Computed values

According to WC, Pt_Lu in monoclinic LuVO4 (space group No. 15) (substituted fraction x = 1/4) has a total magnetic moment per cell of 1 μB and a highest spin moment of any atom of 0.523 μB.
At the r²SCAN level, a neutral Li interstitial in Ga5Al3As8 (space group P1) (32-atom cell) shows a calculated max. energy gap near EF of 1.277 eV and a calculated ε(lowest unoccupied) − ε(highest occupied) of 0.000 eV.